First-principles data

HSE06 hybrid DFT run on Na4CdP2 (R-3m) finished: calculated band gap = 1.42 eV
HSE06 hybrid DFT run on Ca3Ga3N5 (P-1) finished: calculated band gap = 2.92 eV
optB86b-vdW run on In3Se4 (R-3m) finished: calculated band gap = 0.00 eV [experiment: In3Se4 (phase not stated): optical gap 0.55 eV (approximate, self-doped n-type)]
HSEsol run on CdAlSbTe (R3m) finished: calculated band gap = 1.81 eV
HSE06 hybrid DFT run on Y3GeN2 (C2/m) finished: calculated band gap = 0.00 eV
DD-RSH-CAM with spin-orbit coupling run on bismuth tetratitanate (C2/c) finished: calculated band gap = 4.43 eV [experiment: optical gap 3.24 eV (monoclinic, powder, UV-Vis diffuse reflectance)]
HSE06 hybrid DFT run on cadmium thiogermanate (Cc) finished: calculated band gap = 2.43 eV [experiment: band gap 2.52 eV]
HSE06 hybrid DFT run on K2ZrSe3 (Cmc21) finished: calculated band gap = 2.27 eV